Simulation summary

| Compound | Symmetry | Case | Method | Remark | Conduction band minimum below the vacuum level [eV] |
|---|---|---|---|---|---|
| HfP2O6F2 | P-3m1 | sheet, 1 layer | DFT-LDA | - | 3.4 |
| MgLa2ZrO6 | P21/c | (010) surface, 8.6 Å film | HISS+SOC | - | 1.7 |
| K3BAs2 | C2/c | (110) surface, 19.0 Å film | r²SCAN | - | 1.3 |
| CdHg4Se2Te3 | I-4m2 | (100) surface, 4.5 Å film | AM05 | - | 3.6 |
| CdHgS2 | P3m1 | (11-20) surface, 6.2 Å film | HSE12s | - | 3.9 |
| MgPb2Se3 | P-3m1 | (10-10) surface, 10.8 Å film | HSE12 | - | 3.5 |
| ZrSSe | P2/m, monoclinic | 2D slab, 1L | r2SCAN+rVV10 | - | 5.3 |
| BSe | - | Al_B center in a sheet, 1-in-32 replacement | r²SCAN | - | 3.0 |
| GaBAs₂(11-20) surface | P3m1, trigonal | thickness t = 14.6 Å | PBEsol+D3(BJ) | - | 4.2 |
| MgCuAs(11-20) surface | P3m1, trigonal | thickness t = 8.2 Å | r²SCAN | - | 3.8 |
| CsTlCu₂Cl₄(100) surface | I222, orthorhombic | thickness t = 11.1 Å | r²SCAN | - | 2.3 |
| TlAlPo2 | I4/mcm | (101) surface, 10.7 Å film | r²SCAN | - | 3.6 |
| MoVPt₂Se₈ | P2, monoclinic | 2D slab, 2L | r2SCAN+rVV10 | - | 4.8 |
| Al₃B₂As₅(100) surface | I-4m2, tetragonal | thickness t = 3.7 Å | GGA-PBEsol | - | 3.9 |
| ordered CdS₀.₄Se₀.₆(100) surface | Imm2, orthorhombic | thickness t = 8.5 Å | DFT-LDA | - | 4.7 |
| Pb₇S₃Se₄(110) surface | C2/m, monoclinic | thickness t = 8.3 Å | HSE | - | 3.5 |
| RbCrI₃(100) surface | C2/m, monoclinic | thickness t = 20.4 Å | HSE12 | - | 2.8 |
| KYO₂(11-20) surface | P6₃/mmc, hexagonal | thickness t = 6.9 Å | r2SCAN+D3(BJ) | - | 0.8 |
| CdZn₂S₃(100) surface | Imm2, orthorhombic | thickness t = 3.9 Å | rev-vdW-DF2 | - | 3.7 |
| CaTiF6 | C2/m | (100) surface, 12.3 Å film | SCAN+rVV10 | - | 4.5 |
| Pb₂SnS₃ | - | (100)-oriented film, t_film ≈ 8 Å, surface ∥ parent {110}_cubic, outermost Pb → Zn | HISS+SOC | - | 4.0 |
| Pb₄CdS₅(001) surface | I4/m, tetragonal | thickness t = 11.7 Å | TM | - | 3.0 |
| ordered In₀.₂Ga₀.₈As₀.₂Sb₀.₈(100) surface | Imm2, orthorhombic | thickness t = 6.5 Å | BEEF-vdW | - | 4.7 |
| In₆N₃PAs₂(10-10) surface | P31m, trigonal | thickness t = 5.8 Å | DFT-LDA | - | 4.9 |
| Pb2SeTe | Pmn21 | (100) surface, 11.4 Å film | HSE | - | 3.9 |
| Hf₂FePtSb₂(110) surface | I-42d, tetragonal | thickness t = 4.4 Å | vdW-DF-cx | - | 3.7 |
| AuSnInSe₃(010) surface | Cmcm, orthorhombic | thickness t = 13.9 Å | GAM | - | 3.8 |
| CsMgInAs2 | C2/m | (010) surface, 8.8 Å film | N12-SX | - | 2.6 |
| Ca2Pb | Pnma | (100) surface, 14.7 Å film | vdW-DF2 | - | 2.9 |
| KGeTe3 | P-1 | (001) surface, 19.6 Å film | r²SCAN | - | 3.4 |
| ordered Sn₀.₅Ge₀.₅Se₀.₅Te₀.₅ | Pm, monoclinic | 2D slab, 1L | rev-vdW-DF2 | doubtful | 3.5 |
| KSbF₆(001) surface | Fm-3m, cubic | thickness t = 9.0 Å | HSE06@PBE | - | 3.7 |